Calculated properties

Al-site Mn at the [001] symmetric tilt Σ5 (210) boundary in the L1₂ intermetallic Al3Sc, substituting for Al 1.3 Å from the boundary plane, one solute atom per 1.12 nm² by DFT-r2SCAN (remark: not checked against measurements) => ΔE_seg from a substitutional site in bulk Al3Sc (negative = attractive) -0.04 eV